Simulation summary

* monoclinic NiAg2Cu2Al5 (space group Cm, #8): PET-OMat-S (machine-learned potential) heat of formation -0.21 eV/atom
* tetragonal CoCuO4 (space group I41md, #109): PBEsol (remark: doubtful) heat of formation -0.60 eV/atom